Simulation summary

Compound  Space group  Case  Method  Remark  Result
gaseous SbEtCl2  -  name: dichloro(ethyl)antimony  B2GP-PLYP-D3(BJ)//ωB97X-D3(BJ)  not checked against measurements  vertical ionisation energy (VIE) 9.39 eV; adiabatic ionization potential 9.02 eV; adiabatic electron affinity Eea 1.56 eV; first VDE of the corresponding monoanion 3.18 eV
the gas-phase ion-pair formation e⁻ + RhCl2(NH2) → RhCl2⁻ + NH2⁺ + e⁻  -  -  ωB97M-V//ωB97X-D3(BJ)  not checked against measurements; unsure, as CCSD(T) disagrees; a ground state's spin is unsure  0 K thermochemical threshold energy 9.68 eV
amorphous InGaZnO4  -  O atom (neighbours In at 2.07 Å (which has 6 O), In at 2.12 Å (6 O), In at 2.21 Å (6 O)), defect-free, quenched sample 6, 1 eV broadening, energy scale calibrated to ZnO's measured peak  r²SCAN with a full core hole  not checked against measurements; a learned potential made the glass  maximum cross-section σ_max of the 1st of 2 O K-edge absorption peaks 1.09 Mb; oxygen K-edge photoabsorption cross section at peak 2 of 2 0.80 Mb
SiF₃–OSi(OH)₂F + H₃O⁺(aq) (Si–O acid hydrolysis, SiO₂ cluster model)  -  3 additional explicit H₂O, etchant at 1 mol L⁻¹, associative reaction path  ωB97M-V/SMD//B3LYP-D4  this method missed its lab check; the change with temperature is unreliable; probably too high, as the hydronium must stay beside the bond  Gibbs free energy barrier at 80 °C (largest rise from the reactants or any preceding minimum) 79.5 kJ mol⁻¹; per-bond log10 TST rate (rate in s⁻¹) for 1 M etchant at T = 80 °C 1.1; Gibbs free energy barrier at 160 °C (largest rise from the reactants or any preceding minimum) 97.3 kJ mol⁻¹; per-bond log10 TST rate (rate in s⁻¹) for 1 M etchant at T = 160 °C 1.2
H-covered Ru(0001) (θ = 1 ML, fcc sites)  -  surface Ru atom (bonded to 2 H and 9 Ru; level with the adsorbate-free surface's top heavy atom; one of 3 alike) beside reacted HfCp(NMe2)3 (turned into C11H24HfN3 (with H from the slab, with no bond to the surface)), at a coverage of 0.99/nm²  r²SCAN+rVV10  other products may be lower  ruthenium–hydrogen bond length 1.88 Å; smallest bond length d(Ru–Ru) 2.59 Å; largest bonded Ru–Ru distance 2.73 Å
surface reaction CHCN_ads → CH_ads + CN_ads on NiSi₂(111), Si termination  -  -  rev-vdW-DF2  this method missed its lab check  transition-state energy relative to the adsorbed reactant 1.81 eV
amorphous In-Ga-Zn-O (In:Ga:Zn = 3:1:1)  -  O atom (bonded to 2 In and 1 Zn at 1.94 to 2.14 Å), sample 1, generated by quenching, no defect introduced  HSE06 on r²SCAN geometries  such values missed their lab check; a learned potential made the glass  C_Q(¹⁷O) -5.33 MHz
hydrogen-containing amorphous carbon (36 at.% H, cell formula C₉₆H₅₄)  -  one Ar atom, guest stationary in the most stable position of one cell, its centre 2.64 Å from the nearest atom of the empty glass, nearest guest–host pair Ar–H at 2.68 Å  r²SCAN+rVV10  the glass is a bond-switching model  net charge on the Ar atom by Bader partitioning -0.02 e; maximum atomic displacement of the glass 0.04 Å; glass strain energy 0.00 eV
gas-phase ion-pair formation e⁻ + Ir(hfac)(C2H4)2 → Ir(hfac)(C2H4)⁻ + C2H4⁺ + e⁻  -  hfac: hexafluoroacetylacetonato  ωB97M-V//ωB97X-D3(BJ)  not checked against measurements  0 K thermochemical threshold energy 10.62 eV
the gas-phase dissociation WOCl4(C2H4) → WOCl4 + C2H4  -  -  ωB97M-V//ωB97X-D3(BJ)  not checked against measurements  BDE at 0 K 0.28 eV
wurtzite GaN  -  Cu_Ga, charge +1, spin 3/2, about C3v symmetry, nucleus: Ga with 4 N at 1.94 to 1.95 Å, 5.51 Å from the atom with the most spin, mean of 3 alike  HSE06 hybrid DFT  the isotropic part lacks core polarization  smallest-magnitude principal value of the ⁶⁹Ga hyperfine tensor -2.76 MHz; intermediate-magnitude principal value of the ⁶⁹Ga hyperfine tensor -3.18 MHz; largest-magnitude principal value of the ⁶⁹Ga hyperfine tensor -3.20 MHz
4H-SiC  P6₃mc, #186  He interstitial migration, path: the lowest for long-range travel within one plane, charge 0  r2SCAN meta-GGA  a rival form or path lies close; not checked against measurements  volume of migration, defined as +∂Em/∂p 2.2 Å3; rate of change of the diffusion barrier with equibiaxial tensile strain in the (001) plane -8 meV/%; lower limit over orientations of the slope of hopping barrier versus tensile strain, uniaxial loading along [100] -58 meV/%; max. dE_m/dε over orientations (uniaxial stress ∥ [100], tensile ε > 0) 24 meV/%
isolated slab of 3 cation layers cleaved from bulk brookite TiO₂ parallel to (100)  -  indexed with a = 9.2 Å, b = 5.4 Å, c = 5.1 Å, no adsorbates  r²SCAN+rVV10  not checked against measurements  distance between cation planes 1 and 2, counting from the side with the higher vacuum potential 2.202 Å; distance between cation planes 2 and 3, counting from the side with the higher vacuum potential 2.249 Å
clean (0001) face of Al₂O₃ in the alpha phase  -  C atom (in C2H5; bonded to 3 H and C) of reacted ZnEt2 (split into C2H5Zn (on O) and C2H5 (on Al)), at a coverage of 0.73/nm²  HSE06 ΔSCF on r²SCAN+rVV10 geometries  not checked against measurements; other products may be lower  core-level C 1s binding-energy shift (relative to C bonded to 3 H and C in gaseous ZnEt2) -1.42 eV
Rh(acac)(CO)2 adsorbed on Rh(111) precovered with 23.5 B per nm²  -  1.57 nm² cell, acac: acetylacetonate  RPBE//rev-vdW-DF2  the same calculation in rev-vdW-DF2 missed its lab check on clean surfaces; the surface itself rearranges; the layer has a lower arrangement that the search missed; the search may have missed a lower arrangement of the layer  adsorption energy E_ads (negative = bound) -1.38 eV; adsorption energy difference from the bare surface (positive if weaker) -0.70 eV
non-crystalline HfO₂ with 6.7 surface OH groups per square nanometer  -  reaction O-H* + Ru(tmm)(CO)3 → O-Ru(CO)3(tmm·H)* (Ru(tmm)(CO)3 = tricarbonyl(trimethylenemethane)ruthenium) at a full inhibitor layer of aniline (bound by aniline + OH* → C6H6N* + H2O; 4.2 per nm²), less one molecule per cell,, A = 1.19 nm², P = 10 Pa  transition-state theory on rev-vdW-DF2//r²SCAN+rVV10  not checked against measurements; one patch of a glass that a learned potential made; the product can fall back, so it assumes a further step that takes 1 s; with estimated vibrations  common logarithm of the net per-site reaction rate in s⁻¹ at 150 °C, competition from other reactions ignored -34.8; common logarithm of the net per-site reaction rate in s⁻¹ at 250 °C, competition from other reactions ignored -29.9; common logarithm of the net per-site reaction rate in s⁻¹ at 350 °C, competition from other reactions ignored -27.4
TiIrSi  Pnma, #62  at the r2SCAN equilibrium geometry, lattice constants ordered b < a < c  r²SCAN + SOC  -  ballistic-limit conductance per cross-sectional area, current crossing the (001) plane 0.409 ×10¹⁵ S/m²; ballistic-limit conductance per cross-sectional area, current crossing the (100) plane 0.335 ×10¹⁵ S/m²; ballistic-limit conductance per cross-sectional area, current crossing the (010) plane 0.425 ×10¹⁵ S/m²; ballistic-limit conductance per cross-sectional area, current crossing the (110) plane 0.387 ×10¹⁵ S/m²; ballistic-limit conductance per cross-sectional area, current crossing the (101) plane 0.394 ×10¹⁵ S/m²; ballistic-limit conductance per cross-sectional area, current crossing the (011) plane 0.427 ×10¹⁵ S/m²
the gas-phase dissociation Ru(cod) → Ru + cod  -  cod: 1,5-cyclooctadiene  B2GP-PLYP-D3(BJ)//ωB97X-D3(BJ)  not checked against measurements; an atom's spin-orbit lowering may be too small  BDE at 0 K 3.42 eV
gas-phase DEA pathway of Fe(CO)(NO)₂ with Fe(CO)(NO)⁻ as the ionic fragment and NO as the neutral fragment  -  -  r²SCAN-D4//ωB97X-D3(BJ)  not checked against measurements  0 K thermochemical threshold energy 1.50 eV
fluorinated monoclinic ZrO₂(1̄11) surface at a F coverage of 18.0 nm⁻²  -  reaction Zr(HCOO)2* + 2 F* → Zr vacancy + ZrF2(HCOO)2(g) at a top Zr atom (originally bonded to already come out onto the surface, 6.4 Å from its site, and has 6 F), reconstructed surface, 1.33 nm² cell  HSE06-D3(BJ)//r²SCAN+rVV10  not checked against measurements; includes a rearrangement of the surface; the surface has many rebuilt forms, and lower ones may exist; the surface is metastable, as it has a lower form  energy cost of releasing the etch product from the surface into the gas phase 3.58 eV
LaNi₂Ge₂  I4/mmm, #139  geometry optimized at the r²SCAN level  r²SCAN + SOC + Boltzmann transport with a constant mean free path  not checked against measurements  orbital magnetoresistance with the field perpendicular to the current (three-axis average, field × mean free path = 100 T nm) 0.84 %; orbital magnetoresistance with the field perpendicular to the current (three-axis average, field × mean free path = 1000 T nm) 20 %; orbital Δρ/ρ (B ∥ I, three-axis average, Bℓ = 100 T nm) 0.28 %; orbital Δρ/ρ (B ∥ I, three-axis average, Bℓ = 1000 T nm) 7.0 %
beta-MoSi₂  -  B_Si  DD-RSH-CAM + a hydrogenic model with r²SCAN's band mass  an unsure finite-size correction; this method missed its lab check  trap level Et − Ev (-/0) 0.00 eV; trap depth Ec − Et (-/0) 0.36 eV
O vacancy with added H near the amorphous SiO₂/amorphous InGaZnO₄ interface (model 2)  -  distance from interface 1 into the amorphous InGaZnO₄: 1.2 Å  HISS  one site in one model; one charge is only metastable; the glass itself may hold the carrier; the passivant doesn't stay bonded at the defect; the defect moves or rebonds away from this site; an unsure charge correction; its depth differs with its charge; the same calculation in HSE06 missed its lab check  thermodynamic charge-state transition energy (+3/+1) measured from the valence band top of amorphous InGaZnO₄ 3.78 eV
half-monolayer (2×1) phase of O in triply coordinated sites on Mo(110)  -  surface Mo atom (bonded to 2 O and 10 Mo, and to C of the adsorbate; 1.1 Å below the adsorbate-free surface's top heavy atom) beside reacted AlMe3 (split into C2H6Al (on O) and CH3 (on Mo)), at a coverage of 0.89/nm²  r²SCAN ΔSCF on r²SCAN+rVV10 geometries  its lab check passed, but had no case like this; other products may be lower  Mo 3d5/2 binding energy (referenced to the Fermi level, calibrated to one measured line) 228.37 eV; Mo 3d5/2 binding energy shift relative to the substrate peak 0.47 eV; ΔBE_initial(Mo 3d5/2) vs. substrate peak 0.59 eV; Mo 3d5/2 final-state shift vs. the substrate line -0.12 eV
ZrPd₂  I4/mmm, #139  geometry optimized at the r²SCAN level  r2SCAN meta-GGA  the lattice has imaginary phonons at 295 K in one or more functionals  product of bulk resistivity and electron mean free path for current along a, with constant mean free path 10.4 ×10⁻¹⁶ Ω m²; (ρ₀λ)_c, constant mean free path 22.2 ×10⁻¹⁶ Ω m²; ρ0λ from the directionally averaged conductivity in the constant-mean-free-path approximation 12.7 ×10⁻¹⁶ Ω m²
wurtzite AlN  P63mc  C on Al's site, neutral, 1 unpaired electron, C relaxed off the site, 1e20 defects/cm³, averaged over directions  PBEsol (partly with r²SCAN force constants) + T-matrix and Boltzmann transport  the same calculation in r2SCAN missed its lab check; leaves out scattering by the defect's spin or reorientation  lattice thermal conductivity κL at 300 K for a boundary mean free path of 20 nm 27.5 W/m-K; lattice thermal conductivity κL at 300 K for a boundary mean free path of 100 nm 58.4 W/m-K; lattice thermal conductivity κL at 300 K for a boundary mean free path of 1000 nm 109 W/m-K
AlH(CH₃)₂* + RhCl(CO)₂* → AlH(CH₃)₂Cl* + Rh(CO)₂* on RhAl(110) (Al/Rh termination)  -  -  optB88-vdW//rev-vdW-DF2  the same calculation in rev-vdW-DF2 missed its lab check; a bond is so stretched that an adsorbate may be little more than its pieces; the barrier may be far too high, as the path may not begin at the reactant's lowest pose  ΔE‡ from the separately adsorbed reactants 0.30 eV
an adatom of Ti on free-standing monolayer GeS (puckered)  -  -  dielectric-dependent range-separated hybrid r²SCAN  the same atoms are lower as another defect; such values missed their lab check  trap level Et − Ev (-/0) 3.00 eV; trap depth Ec − Et (-/0) 0.46 eV; Fermi-level position of the 0/-1 charge-state transition, with the vacuum level as zero -3.15 eV
otherwise clean Ge(001)-2×1  -  reaction GeH2* → GeH* + H* (decomposition of an adsorbed fragment; the group's H moves to a surface Ge atom that is two bonds from its site) bridging the two atoms of one dimer (Ge and Ge), 2.56 nm² cell  rev-vdW-DF2//r²SCAN+rVV10  not checked against measurements  ΔE_rxn -0.23 eV
Al(C₂H₅)Cl₂ adspecies on the Al termination of Al₃Ta(110)  -  -  optB88-vdW//rev-vdW-DF2  the same calculation in rev-vdW-DF2 missed its lab check on binding energies  adsorption Gibbs free energy ΔG_ads(T, p) at T = 200 °C and p = 10 Pa, harmonic approximation -0.70 eV; adsorption Gibbs free energy ΔG_ads(T, p) at T = 300 °C and p = 10 Pa, harmonic approximation -0.42 eV; adsorption Gibbs free energy ΔG_ads(T, p) at T = 400 °C and p = 10 Pa, harmonic approximation -0.15 eV
bare MgO(100)  -  etch step CF3I(g) → CF3 (on 2 Mg and 1 O) + I (on 2 Mg) (CF3I breaking its C-I bond), 1.41 nm² cell  r²SCAN+rVV10  charges from the smooth valence density  Bader charge on the reacting Mg in the TS 1.67 e; Bader charge on the reacting O in the TS -1.32 e; Bader charge on the reacting C in the TS 1.92 e; Bader charge on the reacting I in the TS -0.36 e
isolated neutral He–Zn atom pair  -  lowest-energy state found, classical scattering from the repulsive branch, as a function of c.m. collision energy  scalar-relativistic r²SCAN  not checked against measurements  elastic momentum-transfer cross section Qm at 100 eV 1.25 Å²; elastic momentum-transfer cross section Qm at 300 eV 0.585 Å²; elastic momentum-transfer cross section Qm at 1000 eV 0.229 Å²; elastic momentum-transfer cross section Qm at 3000 eV 0.0831 Å²